Calculated properties

According to r2SCAN+rVV10, orthorhombic K2TaNbO6 in #44 has an electron effective mass of 0.48 mₑ.
According to rev-vdW-DF2, monoclinic LiSbO2 in #11 (remark: doubtful) has an electron effective mass of 0.90 mₑ.
According to mBJ, monoclinic Li4Sn2S5O in #8 has an electron effective mass of 0.50 mₑ.
At the DFT (r2SCAN) level, tetragonal calcium titanate perovskite (+2.4% [100] uniaxial strain) (remark: doubtful) shows an electron effective mass of 0.90 mₑ.
According to HISS, trigonal CaGe2S3 in #164 has an electron effective mass of 0.27 mₑ.
According to r2SCAN+D3(BJ), rhombohedral C3H12AlN in #160 ((11-20)-plane biaxial strain: +3.6%, cell clamped out of plane) has an electron effective mass of 1.61 mₑ.
At the rev-vdW-DF2 level, O in C2/m (at 4.5 GPa) (remark: doubtful) shows an electron effective mass of 1.26 mₑ.
According to rVV10, CI3F in Pnma (remark: doubtful) has an electron effective mass of 1.54 mₑ.
At the DFT-PBEsol level, orthorhombic LiTaS3 in #62 (remark: doubtful: the gap is so narrow that the bands may be inverted) shows an electron effective mass of 0.53 mₑ.
According to DFT (r2SCAN), tetragonal silver orthophosphate (Ag3PO4) in #121 has an electron effective mass of 0.39 mₑ.
At the GLLB-SC level, trigonal HfSnS2Se2 in #164 shows an electron effective mass of 0.49 mₑ.
According to HSE06+D3, triclinic C28H26Pb2 in #2 (remark: doubtful: two programs disagree under rVV10) has an electron effective mass of 2.51 mₑ.
At the DFT-PBEsol level, trigonal HfZr2SiC4 in #156 (pressure: 10 GPa) shows an electron effective mass of 0.48 mₑ.
According to hybrid DFT (HSE06), trigonal ScTiTaO6 in #163 has an electron effective mass of 1.65 mₑ.
According to HSE06+D3, orthorhombic carbon dioxide (CO2) in #62 has an electron effective mass of 0.73 mₑ.
At the HSE06+D3 level, rhombohedral SbN9 in #148 shows an electron effective mass of 1.63 mₑ.
According to DFT (LDA), triclinic NaC9H7O7 in #2 (-1% [001] uniaxial strain) (remark: doubtful) has an electron effective mass of 9.04 mₑ.
According to OFR2, monoclinic RbAgCdS2 in #13 has an electron effective mass of 0.36 mₑ.
According to rev-vdW-DF2, tetragonal fluorine (F) in #87 (pressure: 2 GPa) has an electron effective mass of 2.36 mₑ.
According to MS1, cubic KYHfTiO6 in #216 has an electron effective mass of 0.54 mₑ.
According to rMGGAC, davemaoite (calcium metasilicate) in #221 ((001) biaxial strain, ε = -2.25%) (remark: doubtful: the run may have ended in a false, metastable or unconverged electronic or spin state) has an electron effective mass of 0.40 mₑ.
At the DFT (r2SCAN) level, tetragonal hafnium germanate (HfGeO4) in #115 shows an electron effective mass of 0.29 mₑ.
At the r2SCAN+D3(BJ) level, C4H4Cl2 in P-1 (at 1.5 GPa) shows an electron effective mass of 0.99 mₑ.
According to DFT-PBEsol, Cu3POSe3 in Cm (remark: doubtful: the gap is so narrow that the bands may be inverted) has an electron effective mass of 0.21 mₑ.
At the DFT (LDA) level, rhombohedral Li3AsS3Te in #160 shows an electron effective mass of 0.64 mₑ.
According to DFT (r2SCAN), monoclinic Cs4CdZnGe2 in #12 (in the Cs4CdZnPb2 lattice) has an electron effective mass of 0.20 mₑ.
According to DFT (LDA), monoclinic BaBiAlS4 in #12 (remark: doubtful) has an electron effective mass of 0.43 mₑ.
According to GLLB-SC, orthorhombic Na2ZnBr4 in #65 ((001) biaxial strain, ε = +2%) has an electron effective mass of 0.52 mₑ.
According to DFT (r2SCAN), orthorhombic Zn2Cd2S3Se in #25 has an electron effective mass of 0.15 mₑ.
According to TPSS, YLu2TaO7 in Cmcm (remark: doubtful) has an electron effective mass of 1.13 mₑ.
At the LAK level, orthorhombic ordered K0.2Na0.8Br in #71 shows an electron effective mass of 0.35 mₑ.
According to DFT (r2SCAN), tetragonal LiCuHgSiS4 in #82 has an electron effective mass of 0.24 mₑ.